| Crystal | Space group | Method | Density ρ [g cm⁻³] | Energy above the lowest-energy combination of other phases [meV/atom] | Atomisation energy per atom [eV atom⁻¹] |
|---|---|---|---|---|---|
| Ba8Bi4Sc3GaO24 | Pm-3m | r2SCAN | 7.21 | 2 | 5.26 |